Within transition-state theory on HSE06-D3(BJ)//r2SCAN+rVV10 with a CCSD(T) cluster correction, the reaction GeH3CH3(g) → GeH2CH3* + H* (dissociative adsorption) at the two atoms of one dimer (bare Si and bare Si) on H-terminated Si(001)-(2×1) except at the reaction site (in-plane supercell area 2.36 nm²) (remark: r2SCAN+rVV10 missed its lab check on barriers) is found to have a log10 of the number of barrier crossings per second per free site from the gas at 1 Torr, 400 °C of 1.7, a log10 of the number of barrier crossings per second per free site from the gas at 1 Torr, 600 °C of 1.7, a log10 of the number of barrier crossings per second per free site from the gas at 1 Torr, 800 °C of 1.8, a log10 of the number of barrier crossings per second per free site from the gas at 1 Torr, 1000 °C of 1.9, a lg(k/s⁻¹), adsorbed state → TS, at 400 °C of 9.2 and a lg(k/s⁻¹), adsorbed state → TS, at 600 °C of 9.8.